GGA-PBEsol gives BiZn2Na2As (P-4m2, no. 115) a volume per atom of 23.2 A^3/atom. HSE predicts that Ni4PtFeMn4 (P4mm, no. 99) has a volume per atom of 13.2 A^3/atom. HSE06+D3 gives Sn2PtS3Se3 (P3m1) (+1% uniaxial strain along [1-100]) a volume per atom of 23.3 A^3/atom. HSE gives ordered Mg0.5Hg0.5S0.75Te0.25 (R3m, no. 160) a volume per atom of 26.8 A^3/atom. GGA-PBEsol gives Au4Si3Sb (I4/mmm, no. 139) a volume per atom of 18.7 A^3/atom. EAM (force field) gives AgAu7 (Fm-3m, no. 225) a volume per atom of 16.9 A^3/atom. PET-MAD-S 1.6 (machine-learned potential) predicts that In2Al2SbAs3 (Cmmm) has a volume per atom of 22.0 A^3/atom. GGA-PBEsol gives Mo2NbTiO6 (R3, no. 146) (remark: doubtful) a volume per atom of 10.6 A^3/atom. GGA-PBEsol predicts that PtHg8 (I4/mmm) has a volume per atom of 21.0 A^3/atom. GGA-PBEsol predicts that Ti2Fe3Al (P4/mmm) (+3% uniaxial strain along [001]) has a volume per atom of 12.4 A^3/atom. r²SCAN gives InRhCe (P-62m, no. 189) a volume per atom of 21.8 A^3/atom. r²SCAN gives W7Nb (P4/mmm, no. 123) (at p = 12 GPa) a volume per atom of 15.5 A^3/atom. GGA-PBEsol predicts that CuPtF4 (Immm, no. 71) (uniaxially strained by -1.5% along [100]) has a volume per atom of 12.9 A^3/atom. r²SCAN predicts that ordered Cd0.25Mg0.75Se0.5Te0.5 (R3m, no. 160) (at p = 2 GPa) has a volume per atom of 29.2 A^3/atom. r²SCAN+D3(BJ) predicts that VWMo2Se5Te3 (Pm, no. 6) (at p = 1.5 GPa) has a volume per atom of 21.6 A^3/atom. HSE gives Hf3Ge2 (P4/mbm, no. 127) (at p = 5 GPa) a volume per atom of 18.2 A^3/atom. GGA-PBEsol gives Ni7Zr4Ge6 (Im-3m, no. 229) a volume per atom of 14.2 A^3/atom. r²SCAN gives Cd2BeMgTe4 (P3m1, no. 156) a volume per atom of 31.7 A^3/atom. MACE-MPA-0 (machine-learned potential) gives Ir3Fe (P63/mmc, no. 194) (remark: not the ground state) a volume per atom of 13.9 A^3/atom. PET-MAD-S 1.6 (machine-learned potential) gives AgGeBi2Te4 (P2/m, no. 10) (at p = 2 GPa) a volume per atom of 28.8 A^3/atom. r²SCAN predicts that PbSbSe2I (C2/m, no. 12) (at p = 1.5 GPa) has a volume per atom of 31.7 A^3/atom. r²SCAN predicts that NiCo2Mn (P4/mmm, no. 123) (remark: doubtful: it relaxed to a cell whose proportions differ from the given one's by over 8%) has a volume per atom of 11.5 A^3/atom. HSE12s predicts that Cu2SnTe3 (Imm2) (at 1 GPa) has a volume per atom of 28.6 A^3/atom. SevenNet-0 (machine-learned potential) predicts that TaMn5 (P-62m, no. 189) has a volume per atom of 12.2 A^3/atom.